Calculated properties

Crystal, Space group, Method, Result
IrLaGeSi2, I4mm, r2SCAN meta-GGA, field gradient Vzz (Ir) -6.64 ×10²¹ V/m²; field gradient's asymmetry (Ir) 0.00
TiPd2Au, P4/mmm, r2SCAN meta-GGA, field gradient Vzz (Au) 15.9 ×10²¹ V/m²; field gradient's asymmetry (Au) 0.00; quadrupole coupling size (Au) 211 MHz; highest NQR line (Au) 105 MHz
UY2Rb2Se6, C2/m, r2SCAN+rVV10, field gradient Vzz (Rb) -4.48 ×10²¹ V/m²; field gradient's asymmetry (Rb) 0.05; quadrupole coupling size (Rb) 14.5 MHz; highest NQR line (Rb) 7.24 MHz; field gradient Vzz (Y) 1.42 ×10²¹ V/m²; field gradient's asymmetry (Y) 0.19
Ga2Ir2MgY, P-3m1, r2SCAN meta-GGA, field gradient Vzz (Ir) 12.1 ×10²¹ V/m²; field gradient's asymmetry (Ir) 0.00; quadrupole coupling size (Ir) 238 MHz; highest NQR line (Ir) 119 MHz
IrRuNiV, Pmmm, r2SCAN meta-GGA, field gradient Vzz (Ir) 12.3 ×10²¹ V/m²; field gradient's asymmetry (Ir) 0.18; quadrupole coupling size (Ir) 242 MHz; highest NQR line (Ir) 121 MHz
Au3Rb2FrP2, R-3m, r2SCAN+rVV10, field gradient Vzz (Au) -57.0 ×10²¹ V/m²; field gradient's asymmetry (Au) 0.05; quadrupole coupling size (Au) 755 MHz; highest NQR line (Au) 377 MHz
Ga4InPt, P2_1/m, r2SCAN meta-GGA, field gradient Vzz (Pt) -9.78 ×10²¹ V/m²; field gradient's asymmetry (Pt) 0.51
PtIr2La4, I-42d, r2SCAN meta-GGA, field gradient Vzz (Ir) -30.8 ×10²¹ V/m²; field gradient's asymmetry (Ir) 0.25
Nb2Ni3Pt3, R32, r2SCAN meta-GGA, field gradient Vzz (Pt) 12.9 ×10²¹ V/m²; field gradient's asymmetry (Pt) 0.20
AuCl5, Cmcm, r2SCAN+rVV10, field gradient Vzz (Au) -17.2 ×10²¹ V/m²; field gradient's asymmetry (Au) 0.14; quadrupole coupling size (Au) 227 MHz; highest NQR line (Au) 114 MHz
Pt2PaAcGe2, P-3m1, r2SCAN meta-GGA, field gradient Vzz (Pt) 38.1 ×10²¹ V/m²; field gradient's asymmetry (Pt) 0.00; field gradient Vzz (Ge) 0.18 ×10²¹ V/m²
In4AuAg3Ba2, P-4m2, r2SCAN meta-GGA, field gradient Vzz (Au) 6.82 ×10²¹ V/m²; field gradient's asymmetry (Au) 0.00